Computed values

| Formula | Space group | Case | Method | Work function [eV] |
|---|---|---|---|---|
| TcRu3 | Pmmn | (012) surface | r2SCAN | 4.87 |